| crystal | case | functional | remark | result |
|---|---|---|---|---|
| c-Ge (Fd-3m) at a substitutional Ga doping level of 6.8×10²⁰ cm⁻³ (atomic fraction 1.56%) | periodic neutral impurities, r2SCAN lattice of the undoped host, spin-orbit coupling neglected, conduction band minimum taken at the L point | TASK on r2SCAN geometries | the same calculation in HSE06 missed its lab check; the band edge that is followed isn't the host's outermost in this method | theoretical band gap change of the undoped host at the same hole concentration in a jellium background 0.008 eV |
| InP(110) + 10.9 Cl/nm² (adsorbed on the bare surface) | removal of one surface atom as InCl2(g), periodic surface cell, 1.47 nm² in area | HSE06//r2SCAN+rVV10 | not checked against measurements; a rebuilt layer, which a real surface needn't reach; an upper bound | removal energy at the easiest site found, with any ligands taken from the surface 2.41 eV |
| interstitial La in a-SiN:H with 20 at.% H | defect charge +1, ensemble average over cells | HSE06 on r2SCAN geometries | not checked against measurements; the glass is a bond-switching model; a lower path may be missing; the guest binds to a flaw of the glass in some cells | migration energy barrier to a distance of 10 Å, referenced to the lowest site 5.34 eV |
| monoclinic hafnium oxide | Sn(Hf)-O(i) complex, charge state +2 | r2SCAN meta-GGA | such values missed their lab check | O 1s binding energy shift relative to defect-free bulk in the initial-state approximation (single atom 1.3 Å from the defect centre) 3.80 eV; O 1s binding energy shift relative to defect-free bulk in the initial-state approximation (single atom 1.5 Å from the defect centre) 6.12 eV; O 1s binding energy shift relative to defect-free bulk in the initial-state approximation (single atom 1.6 Å from the defect centre) 0.62 eV; O 1s binding energy shift relative to defect-free bulk in the initial-state approximation (single atom 2.1 Å from the defect centre) 0.79 eV; O 1s binding energy shift relative to defect-free bulk in the initial-state approximation (single atom 2.4 Å from the defect centre) 0.66 eV; O 1s binding energy shift relative to defect-free bulk in the initial-state approximation (single atom 2.9 Å from the defect centre) 3.69 eV |
| gas-phase reaction GaBr3(AsH3) → GaBr3 + AsH3 | - | a collision-limit estimate on r2SCAN-D4//PBE0-D3(BJ) | not checked against measurements | upper bound on log10(k∞/s⁻¹) at 200 °C 12.0; upper bound on log10(k∞/s⁻¹) at 300 °C 12.9 |
| isolated Rh atom on suspended graphene with a 555-777 reconstructed double vacancy | adsorption site, 70-atom periodic sheet | r2SCAN+rVV10 | - | work function Φ from the vacuum level on the atom's side 3.99 eV |
| isolated system of one neutral niobium atom and one neutral iodine atom | lowest electronic state obtained, classical binary collision, repulsive part of the potential only, energy in the centre-of-mass frame | scalar-relativistic MP2 | not checked against measurements | momentum-transfer cross section at 100 eV 5.68 Å²; momentum-transfer cross section at 300 eV 3.55 Å²; momentum-transfer cross section at 1000 eV 1.92 Å²; momentum-transfer cross section at 3000 eV 1.04 Å² |
| gas-phase dissociative electron attachment e⁻ + Ru(chd)(CO) → Ru(chd)⁻ + CO | chd: 1,3-cyclohexadiene | r2SCAN-D4//ωB97X-D3(BJ) | not checked against measurements | 0 K thermochemical limit for the reaction 2.18 eV |